Measurements on PbTe (Fm-3m) find a smallest direct gap of 0.32 eV (rocksalt, 300 K). GW (G₀W₀@PBE) gives altaite (lead telluride) a calculated direct gap E_g,dir of 0.877 eV. DFT (PBEsol) predicts that In7P4As3 [Cm] has an enthalpy of formation of -0.20 eV atom⁻¹. GW (G₀W₀@PBE) gives BaFCl [P4/nmm] (-1.5% biaxial strain in the (100) plane) a calculated direct gap E_g,dir of 7.885 eV. MACE-MPA-0 (machine-learned potential) gives HgZn3S2Se2 [Cm] an atomic volume of 23.5 Å³ per atom.